Calculated properties

CuCdHgAs2O8 [P1] was studied in r²SCAN (remark: doubtful: the cell and its end members may not have kept one structure), where its energy of mixing from CuCd2As2O8 and CuHg2As2O8 in the P-1 structure equals 7.176 meV/atom.